DFT results

We ran GGA-PBEsol on Sc8In2AlGa (Imm2) (+1.5% biaxial strain in the (100) plane) and found that its density of states within about 0.4 eV of the Fermi energy is 1.161 states/eV per atom, its E_strain is 3.871 meV/atom and its average in-plane normal stress (+ tensile, − compressive) is 1.837 GPa. When the zirconium cobalt germanide ZrCoGe (Pnma, no. 62) (biaxially strained by +1% in the (001) plane, cell otherwise fixed) is calculated with r²SCAN+SOC, the density of states within about 0.4 eV of the Fermi energy is 0.675 states/eV per atom. When Mg2GdAg (I4/mmm) is calculated with PBEsol+U+SOC, the density of states within about 0.4 eV of the Fermi energy is 0.473 states/eV per atom, the largest on-site spin moment is 7.018 μ_B and the largest orbital moment magnitude on any atom is 0.012 μ_B. When the Ru-Pt-Mn compound Ru2PtMn (Pmmm, no. 47) is calculated with GGA-PBEsol, the density of states within about 0.4 eV of the Fermi energy is 1.171 states/eV per atom, the highest Gamma-point phonon wavenumber of the calculated cell is 247.2 cm-1 and the largest on-site spin moment is 1.109 μ_B. When the Mn-Au-Al compound MnAu5Al (P4/mmm, no. 123) is calculated with HSE06, the density of states within about 0.4 eV of the Fermi energy is 0.257 states/eV per atom and the largest on-site spin moment is 4.653 μ_B. When the iron thallium telluride Fe2TlTe3 (Cmcm, no. 63) is calculated with GGA-PBEsol, the density of states within about 0.4 eV of the Fermi energy is 0.779 states/eV per atom, the spin polarization near the Fermi level is -8.49 % and the largest on-site spin moment is 1.720 μ_B. When Y2Co6Al3B (P-6m2) (-1% uniaxial strain along [0001]) is calculated with r²SCAN, the density of states within about 0.4 eV of the Fermi energy is 0.678 states/eV per atom and the largest on-site spin moment is 0.829 μ_B. When La438 (I4/mmm, no. 139) (at a pressure of 4 GPa) is calculated with GGA-PBEsol, the density of states within about 0.4 eV of the Fermi energy is 0.310 states/eV per atom. When CuPbSiP3 (Cm, no. 8) is calculated with OFR2, the density of states within about 0.4 eV of the Fermi energy is 0.225 states/eV per atom. We ran LDA (VWN) on the Pu-Tl compound PuTl3 (Pm-3m, no. 221) ((111) plane strained biaxially by +4.5%) and found that its density of states within about 0.4 eV of the Fermi energy is 1.969 states/eV per atom and its largest on-site spin moment is 5.274 μ_B. We ran GGA-PBEsol on SrCa2Cr3Ni3P6 (F222, no. 22) and found that its density of states within about 0.4 eV of the Fermi energy is 0.629 states/eV per atom. We ran r²SCAN on the Ba-Ca-Zn compound BaCa2Zn11 (Immm, no. 71) (+2.25% [001]/[100] shear strain) and found that its density of states within about 0.4 eV of the Fermi energy is 0.330 states/eV per atom, its E_strain is 0.721 meV/atom and its shear stress is 0.532 GPa. We ran r²SCAN on the V-Ag compound VAg2 (C2/m, no. 12) and found that its density of states within about 0.4 eV of the Fermi energy is 0.581 states/eV per atom. When the mercury indium gallium selenide HgInGa4Se8 (P-42m, no. 111) is calculated with HSE06, the density of states within about 0.4 eV of the Fermi energy is 0.237 states/eV per atom. When the manganese palladium arsenide MnPd5As (P4/mmm, no. 123) is calculated with GGA-PBEsol (remark: not the ground state), the density of states within about 0.4 eV of the Fermi energy is 0.411 states/eV per atom and the largest on-site spin moment is 3.964 μ_B. When the La-Ga-Al-Sn compound La2GaAl2Sn (Ama2, no. 40) is calculated with MS-PBEl, the density of states within about 0.4 eV of the Fermi energy is 0.419 states/eV per atom.